Crystal & Space group & System & Method & Remark & Result \\
\hline
a-TiO$_2$ (4.1 OH/nm²) & - & reaction O-H* + Hf(MeCp)2Me(OMe) → O-Hf(MeCp)2Me* + MeOH (Hf(MeCp)2Me(OMe) = methoxo(methyl)bis(methylcyclopentadienyl)hafnium), 1.46 nm² cell & r²SCAN+rVV10 & not checked against measurements; one patch of a glass that a learned potential made & ΔE$_{rxn}$ (separated reactants → adsorbed products) -1.44 eV; ΔE$_{rxn}$ (separated reactants → separated products) -1.13 eV; gaseous product desorption energy 0.31 eV \\
oxygen vacancy in amorphous indium–gallium–zinc oxide (In:Ga:Zn atomic ratio 2:3:1) & - & mean over 4 sites with 2 Ga + 1 Zn around the O site, Fermi level at the conduction band minimum, against ½O2 & DFT-HSE06 & a learned potential made the glass; not checked against measurements & defect formation energy, q = +2 3.53 eV \\
amorphous In-Ga-Zn oxide (In:Ga:Zn = 1:4:1) & - & O atom (bonded to 2 In and 1 Ga; 2.87 Å from the defect) at interstitial H (charge -1; as a hydroxyl; nearest metals Ga at 2.6 Å, In at 2.7 Å, In at 2.8 Å, In at 2.9 Å and Zn at 2.9 Å) & DFT-r2SCAN & such values missed their lab check; a learned potential made the glass; metals trap two of the electrons, and in HSE06 such forms are almost never as stable as charge +1; includes a lasting rearrangement of the glass & ¹⁷O quadrupole coupling constant (C_Q) 4.85 MHz; electric field gradient asymmetry parameter 0.67 \\
clean TiN (100) facet & - & reaction RuCp2 → C10H9Ru* + H* (by C-H scission, on the surface's metal atoms; RuCp2 = bis(cyclopentadienyl)ruthenium) at a full inhibitor layer of 3-hexyne (bound by hexyne → C6H9* + ½ H2; 2.8 per nm²), 1.78 nm² cell, gas at 10 Pa & transition-state theory on r²SCAN+rVV10 & not checked against measurements; a higher saddle may lie on the way; an unconfirmed saddle; with estimated vibrations & log10 of the rate constant of the reverse reaction in s⁻¹ at 250 °C 5.1; log10 of the reactive sticking coefficient at 250 °C -24.5 \\
magnesium oxide (MgO) & Fm$\bar{3}$m & beryllium incorporated on the magnesium sublattice, neutral, Be relaxed off the site, 1e20 defects/cm³ & r²SCAN + T-matrix and Boltzmann transport & this method missed its lab check & phonon heat conductivity at a temperature of 200 K 66.7 W m⁻¹ K⁻¹; phonon heat conductivity at a temperature of 400 K 32.8 W m⁻¹ K⁻¹; phonon heat conductivity at a temperature of 600 K 21.5 W m⁻¹ K⁻¹ \\
electron-impact cracking of CuF(OH) gas to CuF⁺ + OH + 2e⁻ & - & - & ωB97M-V//ωB97X-D3(BJ) & not checked against measurements & minimum energy thermochemically required for the reaction at 0 K 13.15 eV \\
diamond cubic silicon & - & boron-iron pair (B$_{Si}$–Fe$_{i}$), charge +1, spin 2, about Cs symmetry, nucleus: Fe with 1 B at 2.17 Å and 9 Si at 2.44 to 2.87 Å, part of the defect and with the most spin & PBEsol on HSE06 geometries & - & N↑ − N↓ in the atom's Voronoi cell 2.245 electrons \\
amorphous InGaZnO4 of low density (5.24 g/cm³) & - & Ga atom (neighbours O at 1.87, 1.96, 2.13 and 2.21 Å; nearest metal Zn at 3.02 Å; 1.76 Å from the defect) with the most spin in its sphere at an O vacancy (charge +1; the missing O was bonded to 2 Ga and 1 Zn; nearest metals Ga at 1.8 Å, Zn at 2.1 Å, Ga at 2.5 Å, In at 3.4 Å and In at 3.7 Å) & DFT-r2SCAN & a learned potential made the glass; this form is never the stable one in HSE06 & s contribution to the local spin moment in the PAW sphere 0.170 electrons; p-orbital spin population in the atom's PAW sphere 0.107 electrons; d contribution to the atomic spin moment inside the PAW sphere -0.003 electrons \\
short-circuited capacitor of tetragonal P4mm PbTiO$_3$(001) with Ru-terminated RuAl(001) electrodes & - & 17 cation planes thick, ending in PbO, CsCl-type RuAl strained to fit the film, abrupt single-domain model, planes counted from the interface that the polarization points away from & r²SCAN+rVV10 & not checked against measurements; the electrode is strained by up to 8.0% & DOS at the Fermi level in cation layer 13 0.00013 per eV per cation; DOS at the Fermi level in cation layer 14 0.0013 per eV per cation; DOS at the Fermi level in cation layer 15 0.0074 per eV per cation; DOS at the Fermi level in cation layer 16 0.030 per eV per cation; DOS at the Fermi level in cation layer 17 0.23 per eV per cation \\
a-HfO$_2$ (6.7 OH/nm²) & - & HfCl4 adsorbed on a full inhibitor layer of HCOOH (bound by HCOOH + OH* → CHO2* + H2O; 6.7 per nm²), less one molecule per cell,, 1.19 nm² cell & ωB97M-V//r²SCAN+rVV10 & not checked against measurements; one patch of a glass that a learned potential made & adsorption energy of the intact molecule, negative when bound -1.38 eV \\
clean (110)-oriented RuAl surface & - & I atom (bonded to Si; one of 2 alike) of intact adsorbed SiI4, coverage 1.00 per nm² & r²SCAN ΔSCF on r²SCAN+rVV10 geometries & its lab check passed, but had no case like this; at best metastable, as a reacted form is lower; a charge-transfer final state, so the main line may lie higher & iodine 3d5/2 electron binding energy below the Fermi level after calibration against a single experimental peak 619.03 eV \\
monoclinic zirconia & P2$_1$/c & carbon-vacancy pair (C$_{O}$–V$_{O}$), charge -1, spin 1/2, on the O site with 4 Zr at a mean 2.21 Å and the O site with 3 Zr at a mean 2.09 Å, about C1 symmetry, nucleus: Zr with 5 O at 2.07 to 2.32 Å and 1 C at 2.10 Å, 3.47 Å from the atom with the most spin & PBEsol on HSE06 geometries & hardly checked against measurements for such a metal; the orbital term is left out, and may be large; the isotropic part lacks core polarization & ⁹¹Zr anisotropic hyperfine coupling constant b (A∥ = a + 2b) -7.45 MHz \\
tetragonal (P42/nmc) ZrO2 with Y on 12.5% of the cation sites and compensating vacancies on 3.12% of the O sites, with the dopants filling adjacent cation planes in turn, normal to the polar phase's a axis & - & stress-free, Zr28Y4O62 cell & DFT-r2SCAN & - & minimum pseudocubic lattice parameter 5.123 Å; intermediate pseudocubic lattice constant 5.151 Å; largest pseudocubic lattice parameter 5.196 Å \\
excess Sb atom in non-crystalline Al$_2$O$_3$ & - & mean over cells' lowest sites & DD-PBE0 on r²SCAN geometries & not checked against measurements; a learned potential made the glass & (3+/1+) level relative to the valence band maximum 3.67 eV; (1+/1-) level relative to the valence band maximum 4.79 eV \\
gas-phase reaction TiCp(OMe)3 + NH3 → TiCp(NH2)(OMe)2 + MeOH & - & - & transition-state theory on r²SCAN-D4//PBE0-D3(BJ) & not checked against measurements; the saddle lies below the separated products; the barrier from the reactants' complex may be much higher & decadic logarithm of the rate per molecule (s⁻¹) at T = 200 °C with 100 Pa of the co-reactant -5.5; decadic logarithm of the rate per molecule (s⁻¹) at T = 300 °C with 100 Pa of the co-reactant -4.2; decadic logarithm of the rate per molecule (s⁻¹) at T = 400 °C with 100 Pa of the co-reactant -3.2 \\
the reaction CoH(PF3)* → CoH* + PF3* on Co(0001) & - & - & harmonic transition-state theory on optB88-vdW//rev-vdW-DF2 & the same calculation in rev-vdW-DF2 missed its lab check on barriers; a ligand is bound by another atom than usual & log10 k$_{fwd}$ (s⁻¹) at 200 °C 7.7; log10 k$_{fwd}$ (s⁻¹) at 300 °C 8.6; log10 k$_{fwd}$ (s⁻¹) at 400 °C 9.3 \\
the reaction CH3CH2CH2* → CH3CHCH2* + H* on Mo(111) & - & - & harmonic transition-state theory on r²SCAN+rVV10//rev-vdW-DF2 & the same calculation in rev-vdW-DF2 missed its lab check on barriers & log10 k$_{fwd}$ (s⁻¹) at 200 °C 9.2; log10 k$_{fwd}$ (s⁻¹) at 300 °C 9.9; log10 k$_{fwd}$ (s⁻¹) at 400 °C 10.3; common logarithm of the rate constant of the back reaction in s⁻¹ per site, at 300 °C and unit coverages 5.2 \\
indium on the nitrogen site in freestanding monolayer h-BN & - & - & DFT-HSE06 & a further charge may be stable & stable charge state at midgap Fermi level 0.00 e; highest stable charge state 1 e; minimum stable charge state -1 e \\
wurtzite gallium nitride & P6$_3$mc & zirconium incorporated on the gallium sublattice, charge +1, no free-carrier scattering, 1e20 defects/cm³, averaged over directions & PBEsol (partly with r²SCAN force constants) + T-matrix and Boltzmann transport & the same calculation in r2SCAN missed its lab check on dopants that give free carriers; the defect's scattering is probably a little low; from a small supercell, whose images affect the defect strongly & κ$_L$ reduction at 300 K 35 %; thermal resistivity increment ΔW (300 K) 2.4 m K/kW \\
non-crystalline In–Ga–Zn oxide with [In]:[Ga]:[Zn] = 1:3:6 & - & O atom (bonded to 1 Ga and 3 Zn at 1.90 to 2.10 Å), defect-free, quenched sample 4 & HSE06 on r²SCAN geometries & such values missed their lab check; a learned potential made the glass & ¹⁷O quadrupole coupling constant (C_Q) 3.10 MHz \\
isolated system of one neutral fluorine atom and one neutral hafnium atom & - & lowest electronic state found, classical scattering by the repulsive part of the potential, by centre-of-mass energy & scalar-relativistic PBE0 & not checked against measurements & elastic momentum-transfer cross section Q$_m$ at 100 eV 2.89 Å²; elastic momentum-transfer cross section Q$_m$ at 300 eV 1.79 Å²; elastic momentum-transfer cross section Q$_m$ at 1000 eV 0.956 Å²; elastic momentum-transfer cross section Q$_m$ at 3000 eV 0.472 Å² \\
SiI2N(CH3)2 adsorbed on Si-terminated C49-TiSi2(021) (axes a < c < b) & - & - & r²SCAN+rVV10//rev-vdW-DF2 & the same calculation in rev-vdW-DF2 missed its lab check; some starts fell apart, so it may be short-lived & formation energy with gas-phase CH$_4$, NH$_3$, SiH$_4$, HI and H$_2$ molecules as reference -1.34 eV \\
calcium disilicide (CaSi$_2$) & R$\bar{3}$m & silicon-on-calcium antisite defect & PBEsol + dilute-defect thermodynamics with r²SCAN vibrations & not checked against measurements & lg c$_d$ at thermal equilibrium, 400 °C, stoichiometric material, c$_d$ per lattice site -8.2; log10 c$_{eq}$ (per lattice site) at 400 °C, Ca-rich by 0.2 at.% -23.1; log10 c$_{eq}$ (per lattice site) at 400 °C, Si-rich by 0.2 at.% -2.7 \\
gaseous SnMe3(NMe2) & - & name: (dimethylamido)trimethyltin & ωB97M-V//ωB97X-D3(BJ) & the ion is at best metastable & excess-electron MO fraction outside the free atoms' occupied AO shells (optimized anion) 7 %; √⟨r²⟩ of the excess-electron orbital at the anion's equilibrium structure 2.4 Å \\